First-principles data

crystal & system & functional & remark & result \\
\hline
missing O atom near the interface of amorphous SiO2 with amorphous InGaZnO4 & interface 1, depth 1.3 Å into a-InGaZnO4, CN(Ga) = 1, CN(In) = 2 & r2SCAN meta-GGA & one site in one model; one charge is only metastable; not converged with the cell's size; a lower structure may be missing; the same calculation in HSE06 missed its lab check & transition level above valence band of amorphous InGaZnO4 (+2/+1) 2.52 eV \\
missing O atom near the interface of amorphous Al2O3 with amorphous InGaZnO4 & distance to interface 1 = 0.2 Å, in a-InGaZnO4, nearest neighbors 1 × Al, 1 × Ga, 1 × Zn & HSE06 hybrid DFT & one site in one model; a metastable level; the glass itself may hold the carrier; this method missed its lab check & transition level above valence band of amorphous InGaZnO4 (+1/0) 2.12 eV; transition level below conduction band of amorphous InGaZnO4 (+1/0) 0.51 eV; transition level above valence band of amorphous Al2O3 (+1/0) 1.73 eV; transition level below conduction band of amorphous Al2O3 (+1/0) 3.71 eV \\